## gaseous Fe(cod), name: (1,5-cyclooctadiene)iron
ωB97M-V//ωB97X-D3(BJ) results
remark: a ground state's spin is unsure; spin-contaminated; more diffuse functions might bind the anion more
Fe(4s) character of the attached electron's orbital at the anion's equilibrium geometry: 48 %
C(2p) character of the attached electron's orbital at the anion's equilibrium geometry: 5 %
excess-electron orbital weight outside the occupied free-atom shells (relaxed anion): 43 %
r.m.s. radius of the attached electron's orbital in the geometry-optimised anion: 3.0 Å